{"compound": "HfZrGe2O8", "space_group": "I-4m2, No. 119", "method": "r2SCAN", "lattice constant a [Å]": 6.692, "lattice constant c [Å]": 6.267, "density [g/cm³]": 6.426, "mean distance to the nearest neighbour [Å]": 1.806, "shortest distance from Zr to its first shell of neighbours [Å]": 2.126, "longest distance from Zr to its first shell of neighbours [Å]": 2.305}
{"compound": "HfGe4SiN8", "space_group": "R3m, No. 160", "method": "PBEsol", "static permittivity": 22.1}
{"compound": "KSnH", "space_group": "P21/m", "method": "PBEsol", "energy of formation [eV/atom]": -0.22}
{"compound": "GdZn2Al2", "space_group": "I4/mmm, No. 139", "method": "PBEsol+U+SOC", "theoretical band gap [eV]": 0.00}
{"compound": "Ni2PtMn", "space_group": "P4/mmm, No. 123", "method": "optB88-vdW", "theoretical band gap [eV]": 0.00}
{"compound": "SnBi4S7", "space_group": "P-3m1", "method": "LDA", "remark": "without LO-TO splitting", "top optical phonon [cm-1]": 263}
{"compound": "YLuInO2", "space_group": "I4mm", "method": "PBEsol", "bulk modulus [GPa]": 60}
{"compound": "ScAgSe2", "space_group": "R3m, No. 160", "system": "uniaxially strained by +1.5% along [0001]", "method": "N12-SX", "theoretical band gap [eV]": 1.60}